3C-CSi, substitutional platinum on the carbon site (Pt_C), electrically neutral / r2SCAN / Pt–Si interatomic distance (3 closest Si neighbours): 2.25 Å / longitudinal force constant Φ_L(Pt–Si) for the 3 Si atoms nearest to Pt: 13.5 eV/Å² / separation between platinum and its 4th closest neighboring silicon atom: 2.30 Å / Pt–Si stretching force constant for the 4th nearest Si atom: 12.1 eV/Å²
zinc-blende GeSi, substitutional platinum on the germanium site (Pt_Ge), ordered structure, neutral charge state / PBEsol (remark: rough, as its electronic state depends on the k-points) / Pt–Si interatomic distance (4 closest Si neighbours): 2.32 Å
Si-I, interstitial platinum atom (Pt_i), electrically neutral / PBEsol (remark: from a small supercell, whose images affect the defect strongly; rough, as it relaxed to another structure than r2SCAN's; that move may be an artifact of one k-point; rough, as its distortion may be an artifact of one k-point) / nearest-neighbor Pt–Si distance: 2.38 Å / distance from Pt to each of its 2nd to 3rd closest Si neighbors: 2.40 Å / distance from Pt to each of its 4th through 6th closest Si neighbors: 2.44 Å / separation between platinum and its 7th closest neighboring silicon atom: 3.03 Å